DFT results

gas-phase reaction [Zr(vinyl)4]2 → 2 Zr(vinyl)4 / r²SCAN-D4//PBE0-D3(BJ) (remark: not checked against measurements) / dissociation enthalpy at 298 K 63.7 kJ/mol